Task: estimate the DFT-r2SCAN result for Si$_{2}$CN$_{4}$ (No. 41) (sheared by +1.5% between the [001] and [100] axes).
Answer: ΔE vs. the undeformed cell 0.823 meV/atom and τ 1.332 GPa

Task: estimate the MS0 result for Al$_{3}$In$_{3}$P$_{2}$Sb$_{4}$ (No. 156).
Answer: formation energy per atom -0.22 eV per atom

Task: estimate the DFT (LDA) result for Ir3Rh (Pm-3m).
Answer: average DOS within approximately ±0.2 eV of the Fermi level 1.023 states/eV per atom and average Fermi velocity 6.124 10⁵ m/s

Task: estimate the DFT-PBEsol result for PtRu$_{7}$ (No. 42).
Answer: computed band-gap energy 0.00 eV

Q: What does DFT-PBEsol give for MoLaN$_{3}$ (No. 63) (remark: doubtful)?
A: The harmonic mean of the directional hole effective masses is 1.166 m₀.

Task: estimate the DFT-HSE06 result for HfLa$_{2}$MgO$_{6}$ (No. 12).
Answer: computed smallest valence-to-conduction band gap at the same k-point 5.760 eV

Task: estimate the DFT-HSE06 result for InAgAu$_{2}$Sb (No. 156) (remark: doubtful: it relaxed to a cell whose proportions differ from the given one's by over 8%).
Answer: V/N 22.6 Å^3/atom

Task: estimate the DFT (LDA) result for Ba2CdB2O6 (C2/m) (+3% uniaxial strain along [010]).
Answer: ΔE vs. the undeformed cell 6.194 meV/atom and longitudinal stress in uniaxial tension (+) or compression (−) 5.087 GPa